Computed values

(001) silicon with a SiO2 overlayer, Si dangling bond (backed by three Si, a model of the Pb1 centre) with added Br near the interface, 0.7 Å into the Si from interface 2 | HISS (remark: one site in one model; the site was built around H, so may be tight; a lower structure may be missing; not checked against measurements) | reaction energy ΔE for passivation with a reservoir of Br2 molecules (Fermi level in the middle of the silicon band gap, negative when exothermic): -1.84 eV | HBr passivation energy E_pass with 1/2 H2 evolved (EF = Ev + Eg/2 of Si, exothermic if negative): -1.27 eV
a Si dangling bond (backed by two Ge and one O) with added Br near the interface of HfO2/SiO2 on Si0.75Ge0.25(001) strained to Si, 0.4 Å into the Si0.75Ge0.25 from interface 4, the lower (001) face of Si0.75Ge0.25 against SiO2 | HSE06 hybrid DFT (remark: one site in one model; the site was built around H, so may be tight; a lower structure may be missing; not checked against measurements) | defect passivation energy with a reservoir of Br2 molecules and a mid-gap Fermi level in Si0.75Ge0.25 (negative for an exothermic reaction): -2.53 eV | passivation reaction energy (negative if exothermic) from HBr, releasing 1/2 H2 (Fermi level at mid-gap of Si0.75Ge0.25): -1.99 eV